- UOCl$_{4}$ [#87]: r2SCAN+D4 calculated Kane parameter E$_{p}$ for the transition across the lowest direct bandgap 0.00 eV
- AgHfF5 [I-4], gap: HSE06, wavelength: 589, thickness: 500: DFT-PBEsol calculated Kane parameter E$_{p}$ for the transition across the lowest direct bandgap 0.01 eV
- CsGeBr$_{3}$ [#99]: r2SCAN+rVV10 calculated Kane parameter E$_{p}$ for the transition across the lowest direct bandgap 7.98 eV, calculated blueshift of the optical absorption onset from the electronic band gap 0.07 eV
- W$_{2}$O$_{5}$Cl$_{2}$ [#12]: r2SCAN+D4 calculated Kane parameter E$_{p}$ for the transition across the lowest direct bandgap 1.47 eV
- ZnAl$_{3}$HfN$_{5}$ [#160]: r2SCAN+rVV10 calculated Kane parameter E$_{p}$ for the transition across the lowest direct bandgap 0.23 eV
- SrCa$_{2}$Mg$_{6}$N$_{6}$ [#164]: DFT-r2SCAN calculated Kane parameter E$_{p}$ for the transition across the lowest direct bandgap 3.90 eV
- WO3 [P6mm]: r2SCAN+D4 calculated Kane parameter E$_{p}$ for the transition across the lowest direct bandgap 0.00 eV
- B$_{8}$S$_{15}$ [#8]: DFT-r2SCAN calculated Kane parameter E$_{p}$ for the transition across the lowest direct bandgap 0.42 eV